First-principles data

When TiNb3CN3 (space group P3m1) (+1.6% biaxial strain in the (0001) plane) is calculated with DFT-r2SCAN, the density of states within about 0.2 eV of the Fermi level is 0.414 states/eV per atom, the energy relative to the unstrained cell is 4.221 meV/atom and the mean in-plane stress, positive in tension is 4.154 GPa. We ran DFT-r2SCAN on Cu7Sn3 (space group No. 12) (uniaxial [001] strain of -1.5%) and found that its lattice constant a is 14.44 Å, its lattice constant b is 3.917 Å, its lattice constant c is 5.364 Å, its density is 8.959 g/cm³, its mean distance to the nearest neighbour is 2.650 Å and its shortest distance from Sn to its first shell of neighbours is 2.622 Å. When CoRu2Ni3Si6 (space group No. 99) is calculated with DFT-HSE06, the calculated band gap is 0.00 eV. When Mg5SnS5Se (space group Pm) is calculated with DFT-PBEsol, the density is 3.487 g/cm³, the mean distance to the nearest neighbour is 2.615 Å, the lattice constant a is 6.532 Å, the lattice constant b is 3.765 Å, the lattice constant c is 9.287 Å and the β of the conventional cell is 90.42 °. When Ni2PtMn (space group No. 47) is calculated with DFT-r2SCAN (remark: doubtful), the net magnetic moment is 0.00 μB/atom. When InAlPSb (space group No. 115) is calculated with PET-MAD-S 1.6 (machine-learned potential), the bulk modulus is 58 GPa. We ran DFT-r2SCAN on Y2Sc2BiS3 (space group No. 65) and found that its formation energy is -1.84 eV/atom. We ran PET-MAD-S 1.6 (machine-learned potential) on TaW4MoN6 (space group P3m1) and found that its shear modulus (Hill average) is 79.25 GPa, its Young's modulus (Hill average) is 217.3 GPa, its elastic constant C11 is 381.1 GPa, its elastic constant C12 is 208.2 GPa, its elastic constant C13 is 186.8 GPa and its elastic constant C33 is 654.9 GPa. We ran DFT-r2SCAN on MnRh3Ga2 (space group No. 164) (↑↑↓↓ spin order) and found that its largest spin moment on one atom is 3.953 μB. When Mg2CdZnO4 (space group P3m1) is calculated with DFT-HSE06, the calculated smallest direct gap is 2.236 eV and the hole mass (harmonic mean over directions) is 1.222 m_e. When Pb3RuFe2O9 (space group No. 123) is calculated with DFT-PBEsol, the density of states within about 0.4 eV of the Fermi level is 0.445 states/eV per atom, the spin polarisation near the Fermi level is -23.10 % and the largest spin moment on one atom is 2.815 μB. When AlB2N2P (space group P3m1) (at 4 GPa) is calculated with DFT-r2SCAN, the volume is 9.3 Å³/atom.